Ba2MnInS5 (space group Cmc21)
functional: r2SCAN+rVV10
field gradient Vzz (Mn): 9.17 ×10²¹ V/m²
field gradient's asymmetry (Mn): 0.35
quadrupole coupling size (Mn): 73.2 MHz
highest NQR line (Mn): 21.4 MHz
field gradient Vzz (In): 6.16 ×10²¹ V/m²
field gradient's asymmetry (In): 0.76

orthorhombic Mn₈Ge (space group No. 69)
functional: DFT-r2SCAN
states at the Fermi level: 0.58 per eV per atom

rhombohedral BaCu₂Ag (space group No. 166)
functional: DFT-r2SCAN
resistivity times mean free path along worst axis: 31.9 ×10⁻¹⁶ Ω m²

triclinic ZnFeF₅ (space group No. 2)
functional: DFT-HSE06
sizes of the largest moments within atomic spheres (Fe): 4.12 μB

cubic NbMo₂Cr (space group No. 216)
functional: DFT-r2SCAN
interband ε2 (3 eV): 27
interband ε2 (5 eV): 17

rhombohedral CdMn₃I₈ (space group No. 166)
functional: r2SCAN+U+rVV10
mean spins with what they induce (Mn): 5 μB

tetragonal CuAgGa₄ (space group No. 123)
functional: DFT-r2SCAN
wavelength (dip in reflectance): 700 nm
reflectance (dip in reflectance): 69 %

cubic CuNiTe (space group No. 216)
functional: DFT-r2SCAN
interband ε2 (0.5 eV): 29
interband ε2 (0.75 eV): 9.0
interband ε2 (1 eV): 4.1
interband ε2 (1.25 eV): 2.8
interband ε2 (1.5 eV): 3.8
interband ε2 (2 eV): 8.4

monoclinic C₄H₁₄Cl₄HgN₂ (space group No. 14)
functional: r2SCAN+rVV10
hole mass (at 8° from c): 1.3 m_e
hole mass (along b): 1.5 m_e
hole mass (at 8° from the normal to the bc plane): 4.4 m_e

Sc3MgAu2 (space group Pmc21)
functional: DFT-r2SCAN
mean Bader basin volume (Sc): 12.5 Å³
mean Bader basin volume (Mg): 8.0 Å³
mean Bader basin volume (Au): 39.7 Å³

CaNiRhGa2 (space group I-4m2)
functional: DFT-r2SCAN
mean Bader charge (Ca): 1.42 e
mean Bader charge (Ni): -0.35 e
mean Bader charge (Rh): -0.86 e
mean Bader charge (Ga): -0.10 e

CsRbPb2Sb2 (space group P3m1)
functional: r2SCAN+rVV10
volume: 41.1 Å³/atom

monoclinic Mg₂Nb₂MoO₈ (space group No. 15)
functional: r2SCAN+U
volume: 11.4 Å³/atom

tetragonal Hf₄ZnP (space group No. 97)
functional: DFT-r2SCAN
elastic constant (C11): 220 GPa
elastic constant (C12): 103 GPa
elastic constant (C13): 86.6 GPa
elastic constant (C33): 247 GPa
elastic constant (C44): 101 GPa
elastic constant (C66): 80.9 GPa

monoclinic C₈H₆N₂S₆ (space group No. 14)
functional: r2SCAN+rVV10
electron mass (at 2° from c): 0.45 m_e
electron mass (along b): 1.0 m_e
electron mass (at 2° from the normal to the bc plane): 4.2 m_e

orthorhombic Ta₆Mo₅Pt (space group No. 71)
functional: DFT-r2SCAN
mean Bader charge (Ta): 0.75 e
mean Bader charge (Mo): -0.53 e
mean Bader charge (Pt): -1.84 e

CaB5O8(OH)·H2O (space group P21/c)
functional: r2SCAN+rVV10
shear modulus: 30.1 GPa
Young's modulus: 75.8 GPa
Poisson ratio: 0.26
density: 2.39 g/cm³
hydrostatic bulk modulus: 46.8 GPa
universal anisotropy index: 7.3

orthorhombic VW₁₄Mo (space group No. 65)
functional: DFT-r2SCAN
plasma frequency: 6.79 eV
rms Fermi velocity: 8.79 ×10⁵ m/s
resistivity times mean free path: 10.0 ×10⁻¹⁶ Ω m²
lowest plasma frequency: 6.75 eV
highest plasma frequency: 6.87 eV
resistivity times mean free path along best axis: 9.81 ×10⁻¹⁶ Ω m²

monoclinic KPt₃AlO₈ (space group No. 8)
functional: DFT-r2SCAN
energy above hull: 0.0 meV/atom
cohesive energy: 4.74 eV/atom
density: 8.52 g/cm³
formation energy with spin-orbit coupling: -1.354 eV/atom

orthorhombic Zr₇In₃N₂ (space group No. 65)
functional: DFT-r2SCAN
states at the Fermi level: 0.52 per eV per atom

monoclinic Sr₅P₈ (space group No. 12)
functional: GW (G₀W₀@r2SCAN)
calculated band gap: 2.11 eV

orthorhombic La₂CuInSe₄ (space group No. 63)
functional: r2SCAN+rVV10
mean electron mass: 0.81 m_e

tetragonal VPd₄Al (space group No. 123)
functional: DFT-r2SCAN
log moment slope with log volume: 1.56
hydrostatic bulk modulus: 168 GPa

monoclinic Li₅USe₅ (space group No. 12)
functional: r2SCAN shifted to the HSE06 gap
calculated onset above band gap: 0.07 eV
onset of direct absorption at 10 per μm: 2.09 eV
direct absorption at 589 nm: 12 per μm
efficiency of an ideal solar cell 0.5 μm thick by direct absorption: 21.9 %